r2SCAN on HSE06 geometries run on monoclinic hafnium oxide (P2₁/c, No. 14), W at the Hf position adjacent to La at the Hf position (WHf–LaHf), charge -1, spin 1, about C1 symmetry, nucleus: Hf with 7 O at 2.05 to 2.26 Å, 3.4 Å from the atom with the most spin (remark: hardly checked against measurements for such a metal; the isotropic part lacks core polarization) finished: isotropic ¹⁷⁷Hf hyperfine coupling a = 6.74 MHz, axial ¹⁷⁷Hf hyperfine coupling b (A∥ = a + 2b) = -0.21 MHz